{"compound": "SrRhNiSb2", "space_group": "P4/nmm", "system": "(100) surface, 4.5 Å film", "method": "r2SCAN meta-GGA", "γ_surf [J/m2]": 0.79}
{"compound": "Cs4RhO4", "space_group": "I4/m", "system": "(100) facet, 4.3 Å thick layer", "method": "DFT (PBEsol)", "remark": "not the ground state", "γ_surf [J/m2]": 0.32}
{"compound": "TiV2Cr", "space_group": "P4/mmm", "system": "(110) facet, 8.3 Å thick layer", "method": "HSE06 hybrid DFT", "remark": "doubtful: it includes the strain energy of another functional's geometry", "γ_surf [J/m2]": 2.30}
{"compound": "TiCuGeSi", "space_group": "P4/nmm", "system": "(100) facet, 5.4 Å thick layer", "method": "DFT-LDA", "remark": "doubtful: it includes the strain energy of another functional's geometry", "γ_surf [J/m2]": 2.16}